First-principles data

## N-decorated O vacancy near the interface of amorphous SiO$_2$ on amorphous InGaZnO$_4$ (interface model 2), 2.3 angstroms inside the InGaZnO$_4$ (amorphous) from interface 1
HISS results
remark: one site in one model; the defect moves or rebonds away from this site; an unsure charge correction; a lower structure may be missing; not checked against measurements
binding energy (positive if bound) relative to a free N atom (Fermi level at the VBM of amorphous InGaZnO4): 8.31 eV
binding energy (positive if bound) relative to a free N atom (Fermi level at mid-gap of amorphous InGaZnO4): 2.98 eV